Calculated properties

bare TiN(100), reaction Mo(CO)6 → Mo(CO)5* + CO* at a full inhibitor layer of hexafluoroacetylacetone (enol) (bound by Hhfac → C5HO2F6* + ½ H2; 2.8 per nm²), less one molecule per cell,, 1.78 nm² cell; r²SCAN+rVV10 (remark: its electronic state is in doubt); reacting Mo–C bond distance at the saddle point: 2.70 Å; reacting C–Ti bond distance at the saddle point: 2.88 Å
bare Cu(111), reaction RuO4 → RuO3* + O* at a full inhibitor layer of butanethiol (bound by BuSH → C4H9S* + ½ H2; 6.1 per nm²), 1.48 nm² cell, gas at 10 Pa; transition-state theory on r²SCAN+rVV10 (remark: not checked against measurements; from a constrained structure, not a true saddle; the adsorbed precursor is ionized, so this holds only at about one per cell; the inhibitors move aside, over an unknown barrier; the top may be a constrained point on the way into the layer; the top of the way in, as none of the reaction's own was located; with estimated vibrations); log10(ν / s⁻¹) of the reaction out of the adsorbed state at 250 °C: 11.9; log10 k_fwd (k_fwd in s⁻¹, adsorbed reactant) at 250 °C: 1.2
amorphous HfO₂ surface bearing 6.7 OH groups per nm², reaction [C7H7N]H* + Hf(NMe2)4 → [C7H7N]Hf(NMe2)3* + HNMe2 (Hf(NMe2)4 = tetrakis(dimethylamido)hafnium) at a full inhibitor layer of p-toluidine (bound by toluidine + OH* → C7H8N* + H2O; 4.2 per nm²), less one molecule per cell,, 1.19 nm² cell; rev-vdW-DF2//r²SCAN+rVV10 (remark: not checked against measurements; an unconfirmed saddle; one patch of a glass that a learned potential made; other bonds change too); ETS − E(separated reactants): 1.38 eV; Ea from the adsorbed state: 2.12 eV
amorphous SiO₂ surface bearing 4.1 OH groups per nm², tricarbonyl(trimethylenemethane)ruthenium adsorbed on a full inhibitor layer of benzoic acid (bound by PhCOOH + OH* → C7H5O2* + H2O; 3.4 per nm²), 1.45 nm² cell, gas at 10 Pa; transition-state theory on rev-vdW-DF2//r²SCAN+rVV10 (remark: not checked against measurements; one patch of a glass that a learned potential made; the slab has a lower form; with estimated vibrations); log10 θeq of the intact molecule at 250 °C, neglecting reactions: -9.7
pristine W(110), reaction [C4H9S]* + HfCp2Cl2 → Cl* + [C4H9S]Hf(C5H5)2Cl (HfCp2Cl2 = dichlorobis(cyclopentadienyl)hafnium) at a full inhibitor layer of butanethiol (bound by BuSH → C4H9S* + ½ H2; 6.1 per nm²), less one molecule per cell,, 1.48 nm² cell, gas at 10 Pa; transition-state theory on r²SCAN+rVV10 (remark: not checked against measurements; from a constrained structure, not a true saddle; the final products' energy is unknown; the reference layer relaxed to a lower form; with estimated vibrations); base-10 logarithm of the per-site net rate in s⁻¹ at 150 °C, assuming no competing reactions: -53.3; base-10 logarithm of the per-site net rate in s⁻¹ at 250 °C, assuming no competing reactions: -43.5; base-10 logarithm of the per-site net rate in s⁻¹ at 350 °C, assuming no competing reactions: -36.8
bare Ru(0001), reaction HfCl4 → HfCl4* (between the inhibitors) at a full inhibitor layer of (dimethylamino)dimethyl(octyl)silane (bound by SiMe2(nOct)(NMe2) → SiC12H28N* + ½ H2; 1.9 per nm²), 1.57 nm² cell, gas at 10 Pa; transition-state theory on rev-vdW-DF2//r²SCAN+rVV10 (remark: not checked against measurements; from a constrained structure, not a true saddle; the inhibitors move aside, over an unknown barrier; the top may be a constrained point on the way into the layer; with estimated vibrations); kB T² d ln k/dT for the reaction from the adsorbed state at 250 °C: 0.04 eV; log10 k_fwd (k_fwd in s⁻¹, adsorbed reactant) at 250 °C: 11.6; common logarithm of the rate coefficient for the reverse process (per second) at 250 °C: -1.8; log10 of the probability of reaction per gas-surface collision at 250 °C: -1.2